Simulation summary

freestanding HfO<sub>2</sub> membrane with (100) faces and 6 cation layers, derived from the centrosymmetric Pbcn polymorph, Miller indices referred to a 4.9 × 5.7 × 5.2 Å cell, 1 H<sub>2</sub>O adsorbed per 30 Å² surface cell on each side; r2SCAN+rVV10 (remark: not checked against measurements); mean bond length of O bound to 2 cations (at the surface): 1.99 Å; mean Bader charge of O bound to 2 cations (at the surface): -1.25 e; mean bond length of O bound to 3 cations (at the surface): 2.08 Å; mean Bader charge of O bound to 3 cations (at the surface): -1.32 e; mean bond length of OH bound to 1 cation (at the surface): 1.94 Å; mean Bader charge of OH bound to 1 cation (at the surface): -0.66 e
amorphous indium gallium zinc oxide with an atomic ratio of In:Ga:Zn = 1:4:1, In atom (neighbours O at 2.08, 2.11, 2.14, 2.15 and 2.23 Å; nearest metal Ga at 3.08 Å; 2.6 Å from the defect) at an O vacancy (charge +1; the missing O was bonded to 3 In and 1 Ga; nearest metals Ga at 1.9 Å, In at 2.3 Å, In at 2.6 Å, In at 2.6 Å and Ga at 3.2 Å); HSE06 on r2SCAN geometries (remark: not checked against measurements; a learned potential made the glass; this method's Ga and In couplings were 30 to 70% too small in two measured radicals; the isotropic part lacks core polarization; this form is never the stable one in HSE06); isotropic ¹¹⁵In hyperfine coupling: 204 MHz; principal ¹¹⁵In hyperfine value (smallest in size): 201 MHz; principal ¹¹⁵In hyperfine value (middle in size): 202 MHz; principal ¹¹⁵In hyperfine value (largest in size): 208 MHz
reaction Al(acac)Cl* → AlCl* + acac* on Al-terminated RuAl(100), acac: acetylacetonate; RPBE//rev-vdW-DF2 (remark: this method puts whole depositions too far uphill); reaction energy (each species adsorbed separately): 1.43 eV
Ru(cyclo[C(CH(CH2)(CH3))CHCHC(CH3)CHCH]) adsorbed on Ru(10-15); rev-vdW-DF2; net Bader charge on the adsorbate: -0.39 e; work function change on adsorption (one adsorbate per 1.69 nm²): -0.70 eV; highest harmonic wavenumber of the adsorbate: 3080 cm-1
clean Cu(111), reaction [C2H3O2]* + HfCl4 → Cl* + [C2H3O2]HfCl3* at a full inhibitor layer of acetic acid (bound by AcOH → C2H3O2* + ½ H2; 6.7 per nm²), less one molecule per cell,, 1.48 nm² supercell; r2SCAN+rVV10 (remark: not checked against measurements); reaction energy (from the separated reactants to the adsorbed products): -1.90 eV
gas-phase dissociative electron attachment e⁻ + MoCp(OH)2 → Mo(OH)2 + Cp⁻; ωB97M-V//ωB97X-D3(BJ) (remark: not checked against measurements; a ground state's spin is unsure); thermochemical threshold energy at 0 K: 1.82 eV
gas-phase dissociative ionization e⁻ + Mg(vinyl)2 → Mg(vinyl)⁺ + C2H3 + 2 e⁻; PBE0-D3(BJ)//ωB97X-D3(BJ) (remark: not checked against measurements); thermochemical threshold energy at 0 K: 9.66 eV
amorphous indium gallium zinc oxide with an atomic ratio of In:Ga:Zn = 2:3:1, In atom (bonded to 6 O; 3.99 Å from the defect) at interstitial H (charge -1; as a hydroxyl; nearest metals Ga at 2.3 Å, Ga at 2.4 Å, Ga at 2.5 Å, In at 2.5 Å and In at 2.8 Å); r2SCAN (remark: not checked against measurements; a learned potential made the glass; it may ionize in a larger cell; metals trap two of the electrons, and in HSE06 such forms are almost never as stable as charge +1; without the cell's charged background, about 0.2 eV higher per unit of positive charge; with the core hole its sign may differ); initial-state In 1s binding-energy shift (relative to its element's mean in the defect-free film): 0.01 eV; initial-state In 1s binding-energy shift (relative to the same atom without the defect): -0.03 eV
gaseous MoCl4(NMe2)⁻, triplet, anion of: tetrachloro(dimethylamido)molybdenum; r2SCAN-D4//ωB97X-D3(BJ) (remark: the singlet is spin-contaminated, so the true gap is probably about twice this); electronic energy of the singlet relative to the triplet: 0.39 eV
second intermediate in the aqueous cleavage of the Ge-Ge bond of GeH(GeH3)(OH)-GeH3 (a cluster model of germanium) by OH⁻, 3 further explicit waters, etchant at 1 mol/L, associative path; at this point: with the bond broken and a new group on the center; ωB97M-V/SMD//B3LYP-D4; intrinsic atomic orbital charge on the central Ge: 1.02 e; intrinsic atomic orbital charge on the leaving Ge: -0.39 e
gas-phase ion-pair formation e⁻ + Si(NMe2)(OH) → Si(OH)⁺ + NMe2⁻ + e⁻; B2GP-PLYP-D3(BJ)//ωB97X-D3(BJ) (remark: not checked against measurements); thermochemical threshold energy at 0 K: 10.14 eV
otherwise clean Ge(001)-2×1, reaction Cl* + H* → HCl(g) (recombinative desorption) at the two atoms of one dimer (Ge-Cl and Si-H), 2.56 nm² cell; rev-vdW-DF2//r2SCAN+rVV10 (remark: r2SCAN+rVV10 missed its lab check on barriers; the saddle may be that of another motion); activation barrier: 1.85 eV; reverse barrier (from an intermediate): 1.04 eV; overall barrier (largest rise from any state to a later one, desorption included): 1.95 eV
gaseous SiHI, name: iodosilylene; ωB97M-V//ωB97X-D3(BJ) (remark: not checked against measurements); vertical electron affinity: 1.20 eV; adiabatic electron affinity: 1.40 eV; anion vertical detachment energy: 1.48 eV
monoclinic ZrO2 (P21/c), S on O's site, on the O site with 3 Zr neighbours at a mean 2.09 Å, net spin 0 μB at charge +6 and 1 μB at charge +5, in a metastable form at charge +6; HISS (remark: it has rearranged away from the named sites; one charge is never the lowest (negative U); an unsure charge correction; one vibration describes it poorly; such values missed their lab check); Huang Rhys factor (charge +6, from the geometry of charge +5): 89; effective phonon energy (charge +6, along the +6/+5 configuration coordinate): 38 meV; Huang Rhys factor (charge +5, from the geometry of charge +6): 55; effective phonon energy (charge +5, along the +6/+5 configuration coordinate): 41 meV
reaction AlH3(N(CH3)3)* → AlH3* + N(CH3)3* on Al/Ni-terminated NiAl(110) precovered with 8.5 CO per nm², surface cell area 0.94 nm²; rev-vdW-DF2 (remark: this method missed its lab check on clean surfaces' barriers; only an estimate, as no saddle converged); activation barrier from the adsorbed reactant: 1.28 eV; energy of the transition state relative to the gas-phase reactant: 0.45 eV
amorphous In-Ga-Zn oxide (In:Ga:Zn = 10:1:1), O atom (bonded to 3 In and 1 Zn; 2.22 Å from the defect) at an O vacancy (charge +2; the missing O was bonded to 3 In; nearest metals In at 2.3 Å, In at 2.5 Å, In at 3.0 Å, In at 3.2 Å and In at 3.5 Å); HSE06 on r2SCAN geometries (remark: such values missed their lab check; a learned potential made the glass); quadrupole coupling C_Q of ¹⁷O: 2.78 MHz